Calculated properties

Substitutional zirconium on the copper site (Zr_Cu) in Al2Cu (space group I4/mcm) was studied in PBEsol on r²SCAN geometries (remark: not checked against measurements), where its solution energy of Zr relative to bulk Zr and bulk Cu equals 1.80 eV.